First-principles data

Ga4PSb3 (Pmm2), on the lattice of In4PSb3 by DFT (PBEsol) (remark: doubtful) → density of states within about 0.2 eV of the Fermi energy 0.046 states/eV per atom